When a surface Si atom (bonded to 4 Ni and Si, and to N of the adsorbate; level with the adsorbate-free surface's top heavy atom) beside intact adsorbed HNMe2 on clean NiSi(010) surface (indexed in Pnma with b as the shortest axis) (surface coverage 0.89 nm⁻²) is calculated with r2SCAN on r2SCAN+rVV10 geometries (remark: the thin slab distorts; the surface is metastable, as it has a lower form), the Q<sub>Bader</sub> of Si (ground state) is 0.74 e and the Bader charge of Si with the core hole (hole charge included) is -0.01 e.
We ran r²SCAN on P replacing Si in β-Si<sub>3</sub>N<sub>4</sub> (defect charge of -1) and found that its Bader atomic charge at a single Si site (distance to defect centre: 3.6 Å) is 3.07 e, its Bader atomic charge at a single N site (distance to defect centre: 3.7 Å) is -2.32 e, its Bader atomic charge at a single N site (distance to defect centre: 4.0 Å) is -2.32 e, its avg. Bader charge (2 N sites, 4.8 Å from defect center) is -2.32 e and its Bader atomic charge at a single N site (distance to defect centre: 5.1 Å) is -2.32 e.
We ran r2SCAN on r2SCAN+rVV10 geometries on a surface Si atom (bonded to 3 O, and to O of the adsorbate; 3.1 Å below the adsorbate-free surface's top heavy atom) beside reacted MeCHO (inserted into a surface Si-O bond) on SiO<sub>2</sub> (amorphous, dried, strained and exposed Si, free OH: 1.4/nm²) (surface coverage 0.69 nm⁻²) (remark: one small patch, and a learned potential made the glass; the surface is metastable, as it has a lower form; other products may be lower) and found that its Q<sub>Bader</sub> of Si (ground state) is 3.23 e and its Bader charge of Si with the core hole (hole charge included) is 3.48 e.
We ran r2SCAN on r2SCAN+rVV10 geometries on a Si atom (in C3H9Si; bonded to 3 C, and to Si of the surface) of the adsorbed product of the step SiMe3(NMe2) → SiMe3* + NMe2* on bare Si(100), with buckled dimers (p(2×2)) (coverage 0.85 per nm²) (remark: the product may have lower forms) and found that its Q<sub>Bader</sub> of Si (ground state) is 2.28 e, its Bader charge of Si with the core hole (hole charge included) is 1.00 e and its gain in QTAIM electron population of the adsorbate due to the core hole (exaggerates the charge transfer) is 0.96.